Tl2NiMnO6 (R3) by r2SCAN+U -> computed band gap Eg 1.03 eV
SrCoGe (Pnma) by r2SCAN -> V/N 24.1 Å³/atom
thallium oxyfluoride (Fddd) by r2SCAN -> E_f -1.35 eV/atom
Ta3NiSe (P4/nmm) by r2SCAN+rVV10 (remark: the magnetic order is undecided) -> largest local moment 0.25 Bohr magnetons, magnetization 0.00 T, unsigned degree of spin polarisation at EF 0.0 %, min(E_non-FM) − EFM -1 meV per magnetic atom
Cr3Ga (R-3m) by r2SCAN+rVV10 -> computed band gap Eg 0.29 eV
TiRh6B3 (P63mc) by r2SCAN -> density 9.83 g/cm^3, decomposition energy (negative if stable) 47 meV per atom, cohesive energy per atom 6.10 eV/atom, Fermi-level density of states 0.74 per eV per atom
HfFeCo2 (Fm-3m) by r2SCAN -> largest local moment 3.25 Bohr magnetons, magnetization 1.22 T, unsigned degree of spin polarisation at EF 43 %, min(E_non-FM) − EFM 150.1 meV per magnetic atom
FeRhO3 (R-3) by r2SCAN+rVV10 -> E_f -1.29 eV/atom